According to r²SCAN+rVV10 with HSE06 band edges, a barium-on-magnesium antisite (Ba_Mg) in BaMg₂P₂ (P-3m1, No. 164) has a number of unpaired electrons (q = +1) of 1 and a number of unpaired electrons (q = 0) of 0.00. At the r²SCAN with HSE06 band edges level, an oxygen self-interstitial (Oᵢ) in Y₄Ga₂O₉ (P2₁/c, No. 14) shows a number of unpaired electrons (q = +1) of 1, a number of unpaired electrons (q = 0) of 0.00 and a number of unpaired electrons (q = -2) of 0.00. At the r²SCAN with HSE06 band edges level, zirconium incorporated on the yttrium sublattice (Zr_Y) in chernovite (yttrium orthoarsenate) shows a number of unpaired electrons (q = +1) of 0.00, a number of unpaired electrons (q = 0) of 1 and a number of unpaired electrons (q = -1) of 0.00. According to r²SCAN with HSE06 band edges, a copper-on-indium antisite (Cu_In) in ordered CuIn₀.₅Al₀.₅Se₂ (I-4, No. 82) (remark: further charges may be stable) has a number of unpaired electrons (q = 0) of 2, a number of unpaired electrons (q = -1) of 1 and a number of unpaired electrons (q = -2) of 0.00.